As<sub>3</sub>Be<sub>2</sub>K<sub>3</sub>Zn (space group #189)
functional: r2SCAN+rVV10
volume: 23.5 Å^3/atom

B<sub>4</sub>TiV (space group #47), no spin
functional: r2SCAN
volume: 8.1 Å^3/atom

ordered Hf<sub>0.5</sub>Zr<sub>0.5</sub>Ir<sub>3</sub> (space group #123)
functional: r2SCAN
volume: 15.4 Å^3/atom

Ta11W3Pt2Se2 (space group P4mm)
functional: r2SCAN+rVV10
volume: 17.5 Å^3/atom